Calculated properties

| Formula | Space group | Case | Theory | Remark | Result |
|---|---|---|---|---|---|
| O vacancy close to the Ge(111)/GeO<sub>2</sub> interface | - | z = 1.4 Å into a-GeO<sub>2</sub> (z = 0 at interface 1), bonding neighbors: 2 Ge | HSE | one site in one model; one charge is only metastable; not converged with the cell's size; this method missed its lab check; includes rebonding | E − E<sub>v</sub> of Ge for the vertical +1 → 0 transition 0.80 eV; reorganization energy in the final charge state, q = +1 → 0 2.32 eV; mass-weighted displacement ΔQ between charge states +1 and 0 16.2 amu^½ Å |
| GaP (F-43m) with Ge on 6.25% of the P sites (1.5×10²¹ cm⁻³) | - | periodic array of neutral dopants, at the undoped r2SCAN lattice, no spin-orbit coupling | LAK on r2SCAN geometries | the same calculation in HSE06 missed its lab check | calculated doping-induced change in the separation of the host-like conduction and valence band edges -0.257 eV |
| conversion of adsorbed C<sub>6</sub>H<sub>6</sub> to adsorbed CHCHCHCHCHCH on Ir(100) | - | - | RPBE//rev-vdW-DF2 | - | activation barrier relative to the adsorbed reactant 1.56 eV; E<sub>TS</sub> − E(gas-phase reactant) 0.14 eV |
| Ge(100)-(2×1), with one SH and one H on each dimer, and every SH on the same side of the row | - | band of the rock of CH3 bonded to Si (the highest in wavenumber of 3 such; 3 modes per cell) at the reacting site after the step S-H* + SiMe3(NMe2) → S-SiMe3* + HNMe2, 1.3 nm² cell | r2SCAN+rVV10 | not checked against measurements; the product may have lower forms | infrared intensity I<sub>⊥</sub> (per cell, field perpendicular to the surface plane) 90 km/mol |
| CoSi<sub>2</sub> | Fm-3m | vacancy-mediated Ni diffusion, starting from an Ni_Si–V_Si pair, whose minimum-energy arrangement puts Ni on the Co sublattice | r²SCAN | not checked against measurements; an upper bound; a lower path may be missing; activation energies built on it missed their lab check | migration barrier in all three dimensions 1.51 eV; highest saddle-point energy for solute jumps, relative to the most stable solute–vacancy pair 1.37 eV |
| reactant complex of the gas-phase oxidative addition RhCp + SiHCl3 → RhH(SiCl3)Cp | - | in the S = 1 spin state | r2SCAN-D4//ωB97X-D3(BJ) | not checked against measurements | relative enthalpy at 298 K (vs. separated reactants) -92.2 kJ mol⁻¹ |
| beta-Ga<sub>2</sub>O<sub>3</sub> | - | Be-F pair (Be<sub>Ga</sub>–F<sub>O</sub>), charge +1, spin 1/2, on the Ga site with 4 O at a mean 1.84 Å and the O site with 3 Ga at a mean 1.91 Å, about C1 symmetry, nucleus: Ga with 4 O at 1.82 to 1.87 Å, 3.38 Å from the atom with the most spin | HSE | the isotropic part lacks core polarization | ⁶⁹Ga principal hyperfine coupling constant (smallest in magnitude) -23.5 MHz; middle principal value of A(⁶⁹Ga) by magnitude -24.4 MHz; ⁶⁹Ga principal hyperfine coupling constant (largest in magnitude) -25.2 MHz |
| a-InGaZnO (In:Ga:Zn = 1:3:2) | - | O atom (bonded to 1 In and 2 Ga at 1.85 to 2.34 Å), quenched structure 6, no defects | r2SCAN with semicore states | such values missed their lab check; a learned potential made the glass | ¹⁷O QCC (C_Q) 5.15 MHz |
| a-InGaZnO (In:Ga:Zn = 1:4:1) | - | O atom (bonded to 2 Ga and 1 Zn; 3.40 Å from the defect) at an O vacancy (charge 0; the missing O was bonded to 1 Ga and 2 Zn; nearest metals Zn at 1.5 Å, Ga at 1.7 Å, Zn at 1.9 Å, Ga at 3.2 Å and In at 3.6 Å) | r²SCAN | such values missed their lab check; a learned potential made the glass; includes a lasting rearrangement of the glass | ¹⁷O QCC (C_Q) 5.87 MHz; η<sub>Q</sub> 0.76 |
| H_i close to the Si(001)–HfO<sub>2</sub> boundary | - | 0.5 Å into the Si from interface 2, the lower (001) face of Si against HfO2, bonded to 1 O at charge +1, bonded to 2 Hf at charge -1 | TASK | one site in one model; shallow levels aren't counted; its depth differs with its charge | q(E<sub>F</sub> = E<sub>VBM</sub>), Si 1 e; defect charge state with the Fermi level at the Si conduction band edge -1 e |
| wet-etch step in which aqueous HF<sub>2</sub>⁻ breaks the Ge-O bond of the GeO<sub>2</sub> cluster model Ge(OH)F<sub>2</sub>-OGe(OH)<sub>3</sub> | - | extra explicit waters: 3, etchant: 1 M, mechanism: associative | ωB97M-V/SMD//B3LYP-D4 | this method missed its lab check | Gibbs energy of TS4 with respect to the separated reactants at 25 °C, step with Ge-F bond formation and H transfer -20.6 kJ mol⁻¹; Gibbs free energy of the fourth intermediate (adduct) relative to the separated reactants at 25 °C -55.0 kJ mol⁻¹; Gibbs free energy of TS5 (H transfer) relative to the separated reactants at 25 °C -42.3 kJ mol⁻¹; relative Gibbs energy of intermediate 5 (adduct, 25 °C, separated reactants = 0) -54.5 kJ mol⁻¹; Gibbs energy of the sixth activated complex (Ge-O cleavage) minus the summed Gibbs energies of the isolated reactants at 25 °C -33.0 kJ mol⁻¹ |
| gaseous SbMe2(NEt2) | - | name: (diethylamido)dimethylantimony | binary-encounter-Bethe (BEB) theory on Hartree-Fock orbitals with an ωB97M-V threshold | not checked against measurements | total ionisation cross section σ<sub>ion</sub> for 8 eV electrons 0.0810 Å²; total ionisation cross section σ<sub>ion</sub> for 10 eV electrons 0.810 Å²; total ionisation cross section σ<sub>ion</sub> for 12 eV electrons 1.78 Å²; total ionisation cross section σ<sub>ion</sub> for 15 eV electrons 3.84 Å²; total ionisation cross section σ<sub>ion</sub> for 20 eV electrons 9.08 Å²; total ionisation cross section σ<sub>ion</sub> for 30 eV electrons 16.6 Å² |
| bare monoclinic-phase HfO<sub>2</sub> (001) substrate | - | surface Hf atom (bonded to 5 O and H; 0.9 Å below the adsorbate-free surface's top heavy atom) beside reacted trisilylamine (split into H8NSi3 (on Hf and O) and H (on Hf)), adsorbed at a surface density of 0.95 × 10¹⁴ per cm² | HSE06 ΔSCF on r2SCAN+rVV10 geometries | its lab check passed, but had no case like this; the surface is metastable, as it has a lower form; its calibration, in a metal, may not carry over; other products may be lower; less sure for a transition metal in a compound | Hf 4f7/2 binding energy (referenced to the vacuum level of the adsorbate-free surface, calibrated to one measured line) 21.83 eV |
| amorphous SiBCN with 8% H (modelled as Si28B24N54C8H10) | - | reaction Si-N + HBr → Si-Br + H-N of one molecule with one Si-N bond, at one 1.66 Å bond picked as typical, with the attacked Si bonded to 3 N and 1 C, and the leaving N to 1 B and 1 Si at an angle of 144° to the bond | PBE0-D3(BJ) on r2SCAN+rVV10 geometries | the same calculation in r2SCAN+rVV10 missed its lab check on reaction energies; the glass is a bond-switching model; other bonds change too; this glass's gap and easiest reactions may be those of defects; the molecule splits at another bond first; the attacked bond doesn't fully break | overall reaction energy from the free gas molecule and guest-free glass to the product (negative if downhill) 2.13 eV |
| layered hexagonal (held flat) AlN with Zn on 12.5% of the cation sites and Ge on 12.5% of the cation sites | - | stress-free, one quasi-random Al36Zn6Ge6N48 cell | r²SCAN | the same calculation in HSE06 missed its lab check | calculated energy band gap (counting any defect levels) 1.74 eV |
| polar orthorhombic (Pca21) HfO2 with Ca on 6.25% of the cation sites and compensating vacancies on 3.12% of the O sites | - | (001) film at 0% biaxial strain, one quasi-random Hf30Ca2O62 cell, uniform polarization reversal with the polar and spacer layers swapping roles | r2SCAN+rVV10 | not checked against measurements | ferroelectric switching energy barrier 71.5 meV per formula unit; relative energy of the reversed state (initial state = 0, dopants not redistributed) 44.2 meV per formula unit; ferroelectric polarization P<sub>s</sub> along c, half of the total reversal 2P_s 47.0 μC cm⁻² |
| amorphous ternary oxide containing indium and zinc in a mole ratio of 5 to 1 | - | O atom (of a hydroxyl; neighbours In at 2.22 Å (which has 5 O), In at 2.26 Å (5 O), In at 2.27 Å (6 O); H at 1.002 Å; 1.0 Å from the defect) at interstitial H (charge +1; as a hydroxyl; nearest metals In at 2.5 Å, In at 2.6 Å, In at 2.7 Å, In at 2.8 Å and Zn at 2.9 Å), 1 eV line broadening, absolute energy scale set by the measured peak of ZnO | r2SCAN with half a core hole | not checked against measurements; a learned potential made the glass | X-ray absorption cross-section σ at O K-edge peak 1 of 4 0.71 Mb; oxygen K-edge photoabsorption cross section at peak 2 of 4 1.08 Mb; photoabsorption cross-section σ at the 3rd of 4 O K-edge peaks 1.30 Mb; O K-edge NEXAFS peak height (absolute cross section, 4th of 4 peaks) 0.43 Mb |
| clean C54-TiSi<sub>2</sub>(001) slab | - | O atom (bonded to Mo, and to Ti of the surface) of intact adsorbed MoOCl4, adsorbed at a surface density of 0.64 × 10¹⁴ per cm² | r2SCAN ΔSCF on r2SCAN+rVV10 geometries | its lab check passed, but had no case like this; the thin slab distorts; the surface is metastable, as it has a lower form; partly dissociated, with a bond stretched by over 18%; at best metastable, as a reacted form is lower | O 1s binding energy (referenced to the Fermi level, calibrated to one measured line) 529.26 eV |
| zinc blende GaP | - | vacancy-H pair (v<sub>P</sub>–H<sub>i</sub>), charge +1, spin 1/2, about Cs symmetry, nucleus: Ga with 4 P at 2.36 to 2.38 Å, 3.87 Å from the atom with the most spin, mean of 2 alike | PBEsol on HSE06 geometries | this charge is never the stable one | net spin within the atom's Voronoi cell 0.014 electrons |
| bixbyite In2O3 | Ia-3 | Ga on In's site next to interstitial O, in its lowest form at each charge | r²SCAN | not checked against measurements | relaxation volume in charge state 0 -0.6 Å3; (dE_f/dε_∥)_min over orientations, (001) biaxial strain, tension positive, q = 0 -15 meV/%; largest (most positive or least negative) strain derivative of the formation energy among defect orientations, (001) biaxial tension, q = 0 36 meV/%; minimum ∂E<sub>form</sub>/∂ε over orientations, uniaxial tension along [110] with lateral relaxation, charge state 0 -40 meV/%; maximum ∂E<sub>form</sub>/∂ε over orientations, uniaxial tension along [110] with lateral relaxation, charge state 0 30 meV/% |
| the gas-phase protolysis ReF6 + H2O2 → Re(OOH)F5 + HF | - | - | PW6B95-D3(BJ)//ωB97X-D3(BJ) | the same calculation in ωB97M-V missed its lab check on transition metals' reaction enthalpies; strong spin-orbit coupling is left out | H(products) − H(reactants) at 298 K -27.2 kJ mol⁻¹ |
| non-polar orthorhombic (Pbcn) Hf0.5Zr0.5O2 with Se on 1.56% of the anion sites | - | unstressed, disorder represented by a single Hf<sub>16</sub>Zr<sub>16</sub>O<sub>63</sub>Se quasirandom cell | r2SCAN+rVV10 | - | mean q<sub>B</sub>(Hf) 2.73 e; mean q<sub>B</sub>(Zr) 2.69 e; mean q<sub>B</sub>(O) -1.36 e; mean q<sub>B</sub>(Se) -1.07 e |
| SiO2 | - | recoiling Si atom, α-quartz structure, bonded to 4 O, 180-atom cell at 0 K, kicked about 3° off [10-10], 50° from pointing at a bonded neighbour, on a line that passes 1.0 Å from the O atom 4.0 Å ahead, one trajectory after a recoil of 35.7 eV | PBEsol on r2SCAN geometries | not checked against measurements | stored defect energy after relaxation 6.19 eV |
| amorphous ternary oxide containing indium and gallium in a mole ratio of 3 to 1 | - | In atom (bonded to 7 O at 2.12 to 2.37 Å), quenched structure 5, no defects | r2SCAN with semicore states | such values missed their lab check, which had only other elements; a learned potential made the glass | quadrupole coupling constant C_Q of ¹¹⁵In 203 MHz |